First-principles data

| Compound | Space group | System | Theory | Remark | Principal ¹³C hyperfine value (smallest in size) [MHz] | Principal ¹³C hyperfine value (middle in size) [MHz] | Principal ¹³C hyperfine value (largest in size) [MHz] | Core-polarization part of the isotropic ¹³C hyperfine coupling [MHz] |
|---|---|---|---|---|---|---|---|---|
| 4H-SiC | P63mc | N_i–N_i complex, 4H polytype, charge +1, spin 1/2, about C1 symmetry, nucleus: C with 2 N at 1.39 to 1.43 Å and 3 Si at 1.90 to 2.24 Å, 1.43 Å from the atom with the most spin | HSE | this charge is never the stable one | 30.8 | -31.0 | -32.6 | -21.3 |